{"formula": "monoclinic PoCl", "sg": "C2/m", "case": "+2.25% biaxial strain in the (001) plane", "xc": "rVV10", "remark": "without LO-TO splitting", "highest Γ-point phonon frequency [cm-1]": 204}
{"formula": "Ba3GeSn2O9", "sg": "P-3m1", "case": "on the lattice of Ba3PbSn2O9", "xc": "PBEsol", "remark": "without LO-TO splitting", "highest Γ-point phonon frequency [cm-1]": 626}